{"compound": "S2 Se2 Te2 Ti3", "space_group": "P3m1", "method": "r²SCAN+rVV10", "density of states within about 0.2 eV of the Fermi level [states/eV per atom]": 0.333}
{"compound": "Cd2Al2O5", "space_group": "R3m", "method": "LDA", "mean electron mass [m_e]": 0.22}
{"compound": "Sc2TiN", "space_group": "Immm", "system": "on the lattice of Sc2ZrN", "method": "HSE06", "density of states within about 0.2 eV of the Fermi level [states/eV per atom]": 0.476, "mean Fermi velocity [10⁵ m/s]": 3.663}
{"compound": "As4 C1 Sn2", "space_group": "Aea2", "method": "PET-OMat-S (machine-learned potential)", "energy of formation [eV/atom]": 0.44}
{"compound": "Ba3 Br1 Pb1 Sb1 Se2", "space_group": "Immm", "method": "HSE06", "highest zone-centre vibration of the computed cell [cm⁻¹]": 134.7}
{"compound": "Sn2PbSi", "space_group": "P-6m2", "method": "HSE06", "lowest optical phonon at the zone centre (negative if imaginary) [cm⁻¹]": 22.32}
{"compound": "Cl1 Se1 Tl3", "space_group": "C2/m", "method": "HSE06", "computed band gap [eV]": 0.68}
{"compound": "CaAuCuGe2 (calcium gold copper germanide)", "space_group": "I-4m2", "method": "PET-OMat-S (machine-learned potential)", "lowest optical phonon at the zone centre (negative if imaginary) [cm⁻¹]": 35.59}
{"compound": "MoWV4 intermetallic", "space_group": "F-43m", "method": "PBEsol", "remark": "without LO-TO splitting", "top optical phonon [cm-1]": 454}
{"compound": "Mo2SnC (molybdenum tin carbide)", "space_group": "P-6m2", "method": "r2SCAN", "resistivity times mean free path, ρλ (in the basal plane) [10⁻¹⁶ Ω m²]": 6.898, "resistivity times mean free path, ρλ (along c) [10⁻¹⁶ Ω m²]": 14.04}
{"compound": "zinc-blende cadmium telluride", "system": "-0.5% uniaxial strain along [111]", "method": "PBEsol on HSE06 bands with spin–orbit coupling", "electron mobility at 300 K (mean over directions) [cm²/(V s)]": 1207, "electron mobility at 300 K (along the stress) [cm²/(V s)]": 1205, "electron mobility at 300 K (across the stress, on average) [cm²/(V s)]": 1209, "hole mobility at 300 K (mean over directions) [cm²/(V s)]": 93.46, "hole mobility at 300 K (along the stress) [cm²/(V s)]": 113.5, "hole mobility at 300 K (across the stress, on average) [cm²/(V s)]": 83.42, "measured": "CdTe (F-43m): electron mobility = 1050 cm²/(V s) (300 K, undoped); unstrained CdTe (zinc blende, F-43m): hole mobility = 100 cm²/(V s) (approximate)"}
{"compound": "As1 Be1 Ca1 H1", "space_group": "P3m1", "method": "HLE16", "mean electronic relative permittivity": 8.290, "long-wavelength refractive index (mean over directions)": 2.879}
{"compound": "As1 Be2 P3 Sn2", "space_group": "C2", "method": "SevenNet-0+D3(BJ) (machine-learned potential)", "energy of formation [eV/atom]": -0.23}
{"compound": "CaMgC3 (calcium magnesium carbide)", "space_group": "Pmn2_1", "method": "PBEsol", "computed band gap [eV]": 1.22}
{"compound": "Ba4RhAsCl2", "space_group": "P2/m", "method": "PBEsol", "mean electron mass [m_e]": 0.45}
{"compound": "infinite-layer barium cuprate", "method": "BLYP", "computed band gap [eV]": 0.00}